{"formula": "amorphous GaZnO_x (Ga/Zn = 1/1)", "case": "Ga atom (with a share of the trapped electrons; neighbours O at 1.91, 1.92 and 2.05 Å; nearest metal Zn at 2.42 Å; 4.29 Å from the defect) at interstitial H (charge -1; as a hydroxyl; nearest metals Zn at 2.4 Å, Zn at 2.5 Å, Ga at 2.6 Å, Ga at 2.7 Å and Zn at 2.7 Å)", "xc": "HSE06 ΔSCF on r2SCAN geometries", "remark": "not checked against measurements; a learned potential made the glass; metals trap two of the electrons; includes a lasting rearrangement of the glass; without the cell's charged background, about 0.2 eV higher per unit of positive charge", "ΔEB(Ga 2p) with respect to the pristine-film Ga average [eV]": -0.63}
{"formula": "amorphous Ga-Zn oxide (Ga:Zn = 5:1)", "case": "Ga atom (neighbours O at 1.81, 1.83, 1.90 and 1.98 Å; nearest metal Ga at 3.16 Å; 3.32 Å from the defect) at an O vacancy (charge +2; the missing O was bonded to 3 Ga; nearest metals Ga at 1.8 Å, Ga at 2.4 Å, Ga at 2.6 Å, Ga at 2.9 Å and Ga at 3.3 Å)", "xc": "LAK ΔSCF on r2SCAN geometries", "remark": "not checked against measurements; a learned potential made the glass; includes a lasting rearrangement of the glass; without the cell's charged background, about 0.2 eV higher per unit of positive charge", "ΔEB(Ga 2p) with respect to the pristine-film Ga average [eV]": 0.36}
{"formula": "a-In–Ga–Zn–O with cation ratio In:Ga:Zn = 1:4:1", "case": "Ga atom (neighbours O at 1.81, 1.84 and 1.91 Å; H at 1.56 Å; nearest metal In at 3.19 Å; 1.56 Å from the defect) at an O vacancy holding two H (charge 0; as two H on metals; the missing O was bonded to 3 Ga; nearest metals Ga at 2.1 Å, Ga at 2.3 Å, Ga at 2.9 Å, Zn at 3.0 Å and Ga at 3.2 Å)", "xc": "r2SCAN ΔSCF", "remark": "not checked against measurements; a learned potential made the glass; includes a lasting rearrangement of the glass", "ΔEB(Ga 2p) with respect to the pristine-film Ga average [eV]": 0.00}
{"formula": "beta-Ga2O3", "case": "defect pair of a S-for-O substitution and a N-for-O substitution, charge -1, on the O site with 4 Ga at 1.87 to 2.07 Å and the O site with 3 Ga at 1.84 to 1.94 Å, atom: Ga with 4 O at 1.96 to 2.08 Å, 1 N at 1.99 Å and 1 S at 2.31 Å, 2.0 Å from the defect", "xc": "PBEsol ΔSCF on r2SCAN geometries", "remark": "such values missed their lab check, which had only other elements", "Ga 2p binding energy shift with respect to the corresponding site in the pristine bulk [eV]": -0.78, "Ga 2p core-level binding energy shift relative to the average over Ga sites in the perfect crystal [eV]": -0.84}
{"formula": "non-crystalline Al2O3 layer over a non-crystalline In3GaZn2O8 underlayer", "case": "Ga atom (bonded to 5 O at 1.84 to 2.11 Å; 3.0 Å from the defect's centre; at the interface) at an O vacancy with added N (charge +3; spin moment 2 μB; 1.1 Å into the amorphous In3GaZn2O8 from the interface) in a stack", "xc": "r2SCAN ΔSCF on HSE06 geometries", "remark": "atoms' shifts narrowly missed their lab check; one small model of the interface; the mean of any spin-split line; includes a wider rearrangement of the stack; atoms move off their sites", "Ga 2p CLS vs. mean BE inside defect-free a-In3GaZn2O8 [eV]": 1.16}
{"formula": "amorphous In-Ga oxide (In:Ga = 1:5)", "case": "Ga atom (neighbours O at 1.91, 1.96, 1.98 and 2.05 Å; H at 1.58 Å; nearest metal Ga at 2.91 Å; 1.58 Å from the defect) at an O vacancy with one H 2.2 Å away (charge -1; as H on metal; the missing O was bonded to 3 Ga; the metals nearest to the vacant site are Ga at 1.5 Å, Ga at 1.6 Å, Ga at 2.2 Å, In at 3.2 Å and Ga at 3.4 Å)", "xc": "LAK ΔSCF on r2SCAN geometries", "remark": "not checked against measurements; a learned potential made the glass; metals trap two of the electrons, and in HSE06 such forms are almost never as stable as charge +1; without the cell's charged background, about 0.2 eV higher per unit of positive charge", "ΔEB(Ga 2p) with respect to the pristine-film Ga average [eV]": -0.26}
{"formula": "amorphous GaZnO_x (Ga/Zn = 1/5)", "case": "Ga atom (neighbours O at 1.78, 1.80 and 1.81 Å; nearest metal Zn at 2.87 Å; 1.88 Å from the defect) at an O vacancy (charge +2; the missing O was bonded to 2 Ga and 1 Zn; nearest metals Ga at 1.9 Å, Zn at 2.2 Å, Zn at 3.3 Å, Zn at 3.5 Å and Zn at 3.5 Å)", "xc": "r2SCAN ΔSCF", "remark": "not checked against measurements; a learned potential made the glass; includes a lasting rearrangement of the glass; without the cell's charged background, about 0.2 eV higher per unit of positive charge", "ΔEB(Ga 2p) with respect to the pristine-film Ga average [eV]": 0.74}
{"formula": "amorphous In-Ga-Zn oxide (In:Ga:Zn = 1:2:1)", "case": "Ga atom (with a share of the trapped electrons; neighbours O at 1.85, 1.95 and 1.95 Å; nearest metal Ga at 2.46 Å; 6.24 Å from the defect) at interstitial H (charge -1; as a hydroxyl; nearest metals In at 2.7 Å, In at 2.9 Å, Ga at 3.1 Å, Ga at 3.2 Å and In at 3.2 Å)", "xc": "LAK ΔSCF on r2SCAN geometries", "remark": "not checked against measurements; a learned potential made the glass; metals trap two of the electrons, and in HSE06 such forms are almost never as stable as charge +1; includes a lasting rearrangement of the glass; without the cell's charged background, about 0.2 eV higher per unit of positive charge", "ΔEB(Ga 2p) with respect to the pristine-film Ga average [eV]": -0.53}